Simulation summary

With r2SCAN, we obtain for an O atom (bonded to 2 Ga and 2 Zn; 3.57 Å from the defect) at an O vacancy (charge 0; the missing O was bonded to 2 Ga and 2 Zn; nearest metals Zn at 2.1 Å, Ga at 2.2 Å, Ga at 2.2 Å, Zn at 2.3 Å and Ga at 3.5 Å) in amorphous ternary oxide containing gallium and zinc in a mole ratio of 2 to 1 (remark: such values missed their lab check; a learned potential made the glass) a ¹⁷O C_Q of -3.03 MHz and a quadrupolar asymmetry parameter η_Q of 0.39. With r2SCAN with semicore states, we obtain for an O atom (bonded to 4 In at 2.19 to 2.28 Å) in amorphous ternary oxide containing indium and zinc in a mole ratio of 2 to 1 (quenched sample no. 6, free of defects) (remark: such values missed their lab check; a learned potential made the glass) a ¹⁷O C_Q of 1.70 MHz. With LAK on r2SCAN geometries, we obtain for an O atom (bonded to 2 In and 2 Zn; 3.99 Å from the defect) at an O vacancy (charge +2; the missing O was bonded to 1 In, 2 Ga and 1 Zn; nearest metals Zn at 2.2 Å, Ga at 2.3 Å, Ga at 2.3 Å, In at 2.5 Å and Ga at 3.3 Å) in amorphous In-Ga-Zn oxide (In:Ga:Zn = 2:3:1) (remark: such values missed their lab check; a learned potential made the glass; includes a lasting rearrangement of the glass) a ¹⁷O C_Q of 0.80 MHz. Calculations on an O atom (bonded to 2 In and 2 Zn; 3.63 Å from the defect) at an O vacancy (charge 0; the missing O was bonded to 3 In and 1 Zn; nearest metals In at 1.7 Å, Zn at 1.9 Å, In at 2.5 Å, In at 2.6 Å and In at 3.2 Å) in amorphous In-Ga-Zn oxide (In:Ga:Zn = 2:1:3) with r2SCAN (remark: such values missed their lab check; a learned potential made the glass; includes a lasting rearrangement of the glass) yield a ¹⁷O C_Q of -2.87 MHz and a quadrupolar asymmetry parameter η_Q of 0.30. With LAK on r2SCAN geometries, we obtain for an O atom (bonded to 3 In and 1 Ga; to 4 In and 1 Ga without the defect; 2.55 Å from the defect) at an O vacancy holding two H (charge +2; as one H on metal and a hydroxyl; the missing O was bonded to 3 In; nearest metals In at 2.1 Å, In at 2.1 Å, In at 2.2 Å, In at 3.0 Å and In at 3.5 Å) in amorphous In-Ga-Zn-O (In:Ga:Zn = 4:1:1) (remark: such values missed their lab check; a learned potential made the glass; the structure isn't a minimum in HSE06) a ¹⁷O C_Q of 2.77 MHz. Calculations on an O atom (bonded to 3 In and 1 Zn; to 2 In and 1 Zn without the defect; 3.94 Å from the defect) at interstitial H (charge -1; as H on metal; nearest metals In at 1.9 Å, In at 2.0 Å, In at 2.9 Å, Zn at 3.1 Å and Zn at 3.4 Å) in amorphous ternary oxide containing indium and zinc in a mole ratio of 5 to 1 with HSE06 on r2SCAN geometries (remark: such values missed their lab check; a learned potential made the glass; usually not the lowest form at this charge) yield a ¹⁷O C_Q of 0.95 MHz. Calculations on an O atom (bonded to 1 Ga and 2 Zn; 2.40 Å from the defect) at an O vacancy holding two H (charge 0; as two H on metals; the missing O was bonded to 1 Ga and 3 Zn; nearest metals Ga at 1.6 Å, Zn at 2.1 Å, Zn at 2.2 Å, Zn at 2.7 Å and Zn at 3.4 Å) in amorphous In-Ga-Zn-O (In:Ga:Zn = 1:3:6) with LAK on r2SCAN geometries (remark: such values missed their lab check; a learned potential made the glass) yield a ¹⁷O C_Q of 5.87 MHz. With r2SCAN with semicore states, we obtain for an O atom (bonded to 1 Ga and 3 Zn at 1.89 to 2.09 Å) in amorphous ternary oxide containing gallium and zinc in a mole ratio of 1 to 2 (quenched sample no. 7, free of defects) (remark: such values missed their lab check; a learned potential made the glass) a ¹⁷O C_Q of -2.08 MHz. With LAK on r2SCAN geometries, we obtain for an O atom (bonded to 1 In and 2 Ga at 1.83 to 2.29 Å) in amorphous In-Ga-Zn-O (In:Ga:Zn = 1:4:1) (quenched sample no. 4, free of defects) (remark: such values missed their lab check; a learned potential made the glass; the sign means little, as η is near 1) a ¹⁷O C_Q of -5.14 MHz. Calculations on an O atom (bonded to 2 In, 1 Ga and 1 Zn at 1.94 to 2.24 Å) in amorphous In-Ga-Zn-O (In:Ga:Zn = 1:3:2) (quenched sample no. 8, free of defects) with r2SCAN with semicore states (remark: such values missed their lab check; a learned potential made the glass) yield a ¹⁷O C_Q of -2.89 MHz. Calculations on an O atom (bonded to 1 Ga and 3 Zn at 1.88 to 2.16 Å) in amorphous ternary oxide containing gallium and zinc in a mole ratio of 1 to 1 (quenched sample no. 7, free of defects) with LAK on r2SCAN geometries (remark: such values missed their lab check; a learned potential made the glass) yield a ¹⁷O C_Q of -1.75 MHz. Calculations on an O atom (bonded to 3 Ga; 3.01 Å from the defect) at an O vacancy holding one H (charge -1; as H on metal; the missing O was bonded to 4 Ga; nearest metals Ga at 1.4 Å, Ga at 1.8 Å, Ga at 2.3 Å, Ga at 2.5 Å and Ga at 3.3 Å) in amorphous ternary oxide containing indium and gallium in a mole ratio of 1 to 5 with HSE06 on r2SCAN geometries (remark: such values missed their lab check; a learned potential made the glass; it may ionize in a larger cell; metals trap two of the electrons, and in HSE06 such forms are almost never as stable as charge +1) yield a ¹⁷O C_Q of 5.10 MHz. Calculations on an O atom (bonded to 3 In and 1 Ga; 3.66 Å from the defect) at an O vacancy (charge +2; the missing O was bonded to 4 In; nearest metals In at 2.4 Å, In at 2.4 Å, In at 2.6 Å, In at 2.7 Å and Ga at 3.3 Å) in amorphous In-Ga-Zn-O (In:Ga:Zn = 3:2:1) with r2SCAN (remark: such values missed their lab check; a learned potential made the glass; includes a lasting rearrangement of the glass) yield a ¹⁷O C_Q of -2.67 MHz and a quadrupolar asymmetry parameter η_Q of 0.51. Calculations on an O atom (bonded to 1 In and 3 Zn; 2.88 Å from the defect) at an O vacancy holding one H (charge -1; as H on metal; the missing O was bonded to 4 Zn; nearest metals Zn at 1.7 Å, Zn at 1.8 Å, Zn at 2.3 Å, Zn at 3.2 Å and Zn at 3.4 Å) in amorphous ternary oxide containing indium and zinc in a mole ratio of 1 to 2 with HSE06 on r2SCAN geometries (remark: such values missed their lab check; a learned potential made the glass; it may ionize in a larger cell; metals trap two of the electrons, and in HSE06 such forms are almost never as stable as charge +1; includes a lasting rearrangement of the glass) yield a ¹⁷O C_Q of -2.81 MHz. With HSE06 on r2SCAN geometries, we obtain for an O atom (bonded to 3 In; 3.08 Å from the defect) at an O vacancy holding one H (charge +1; as H on metal; the missing O was bonded to 1 In and 2 Ga; nearest metals Ga at 1.7 Å, In at 2.2 Å, Ga at 2.4 Å, In at 3.2 Å and Ga at 3.6 Å) in amorphous ternary oxide containing indium and gallium in a mole ratio of 1 to 2 (remark: such values missed their lab check; a learned potential made the glass) a ¹⁷O C_Q of 4.23 MHz. With LAK on r2SCAN geometries, we obtain for an O atom (bonded to 1 In and 3 Zn at 1.91 to 2.06 Å) in amorphous In-Ga-Zn oxide (In:Ga:Zn = 5:1:6) (defect-free, quenched sample 5) (remark: such values missed their lab check; a learned potential made the glass) a ¹⁷O C_Q of -2.02 MHz.